{"compound": "α-cristobalite SiO2(101) with 4.9 single silanols per nm²", "system": "band of the Si-O stretch of OH bonded to Si (mixed with the bend of OH bonded to Si; motion of the slab's own bonds; 8 modes per cell) at the reacting site before the step O-H* + MoCl5 → O-MoCl4* + HCl, 1.6 nm² cell", "method": "r2SCAN+rVV10", "bond length averaged over the stretching bonds [Å]": 1.630, "Cartesian force constant of the bonded pair projected onto the bond axis [eV/Å²]": 26.4, "assigned motion's contribution to the vibrational band [%]": 52}
{"compound": "bare Ir(111)", "system": "C atom (bonded to N and 3 C) of intact adsorbed Ta(NtBu)(NEt2)3, coverage 0.63 per nm²", "method": "r2SCAN+rVV10", "internuclear distance of the carbon-nitrogen bond [Å]": 1.50, "shortest C-C bond distance [Å]": 1.53, "C-C bond length (max) [Å]": 1.54, "height above the topmost non-hydrogen atom of the adsorbate-free surface [Å]": 3.3}
{"compound": "gas-phase reaction Ru(acac)2(CO) + SiH3OH → RuH(OSiH3)(acac)2(CO)", "system": "second reactant: a molecular model of a lone silanol, in its smallest model; surface modeled: silica; acac: acetylacetonate", "method": "ωB97X-D3(BJ)", "activation entropy at 298 K and 1 bar relative to the separated reactants on the singlet surface [J/(mol K)]": -185.5, "zero-point vibrational energy contribution to the enthalpy of activation from separated reactants along the singlet path [kJ/mol]": -1.5}
{"compound": "the gas-phase dissociation Mn(CF3)(CO)4 → Mn(CO)4 + CF3", "method": "PBE0-D3(BJ)//ωB97X-D3(BJ)", "remark": "not checked against measurements; a ground state's spin is unsure", "dissociation energy at 0 K [eV]": 2.44}